Calculated properties

Cu₃Au(111)–AlN(101̄0) (wurtzite structure) interface by r2SCAN+rVV10 with HSE06 band edges => n-type SBH 3.20 eV
Pnnm CaCl₂(100) on top of P3̄m1 Ag₂BaS₂(101̄1) by r2SCAN+rVV10 => interface separation energy 0.28 J/m², shortest distance across the interface 2.85 Å, potential step due to the interface dipole 1.25 eV
R3̄m PtCoO₂(011̄2) on top of P4̄m2 AlInAs₂(100) [zincblende (110)] by r2SCAN+rVV10 (remark: this method failed a lab check: work of separation) => interface separation energy 1.83 J/m²
Fm3̄m LiCl(100) covered by Pnma GdAlO₃(001) by r2SCAN+rVV10 with HSE06 band edges (remark: 4f levels left out) => band offset VBM(GdAlO₃) − VBM(LiCl) 0.49 eV, band offset CBM(GdAlO₃) − CBM(LiCl) -0.56 eV
amorphous Be2Ga2O5 on InP by DFT (r2SCAN) (remark: a learned potential made the glass; this method failed its lab check) => density of the dielectric 3.870 g/cc, insulator ε∞ 2.958
1L-PtTeSe/1L-PdSe₂ by HSE06 with r2SCAN's spin-orbit shift => calculated bandgap of PdSe₂ 2.252 eV, calculated bandgap of PtTeSe 1.131 eV
P-3m1 La2O3(0001) on Cmce BaB2Se6(001) by r2SCAN+rVV10 with HSE06 band edges => band offset VBM(La₂O₃) − VBM(BaB₂Se₆) -1.16 eV, band offset CBM(La₂O₃) − CBM(BaB₂Se₆) 1.53 eV
In₀.₂₅Al₀.₁₂₅Ga₀.₆₂₅As/Ga₀.₆₈₇₅Al₀.₃₁₂₅As interface on GaAs(001) by HSE06 + SOC => band offset CBM(Al₀.₃₁₂₅Ga₀.₆₈₇₅As) − CBM(In₀.₂₅Al₀.₁₂₅Ga₀.₆₂₅As) 0.349 eV, band offset VBM(In₀.₂₅Al₀.₁₂₅Ga₀.₆₂₅As) − VBM(Al₀.₃₁₂₅Ga₀.₆₈₇₅As) 0.213 eV, calculated bandgap of In₀.₂₅Al₀.₁₂₅Ga₀.₆₂₅As 1.155 eV, calculated bandgap of Ga0.6875Al0.3125As 1.718 eV